Computed values

OFR2 gives C49-titanium disilicide ((100) biaxial strain, ε = -1%) a DOS within ~0.2 eV of E_F of 0.260 states/eV per atom, a strain-induced change in total energy of 2.440 meV atom⁻¹ and a half-trace of the in-plane stress tensor (compression negative) of -2.659 GPa.